{"formula": "wurtzite ZnO", "case": "Sn_Zn–Al_Zn pair, charge +1, atom: Al with 4 O at 1.76 to 1.80 Å, part of the defect", "xc": "r2SCAN meta-GGA", "Bader charge of Al (ground state) [e]": 2.47}
{"formula": "pristine RuAl(110)", "case": "Al atom (bonded to 2 C and Cl, and to 2 Ru and Al of the surface) of intact adsorbed AlMe2Cl, coverage 1.00 per nm²", "xc": "r2SCAN on r2SCAN+rVV10 geometries", "remark": "at best metastable, as a reacted form is lower", "Bader charge of Al (ground state) [e]": 2.15, "Bader charge of Al (with the core hole, counting its charge) [e]": 1.51, "adsorbate's gain of Bader electrons with the core hole (which overstates the charge transfer)": 1.30}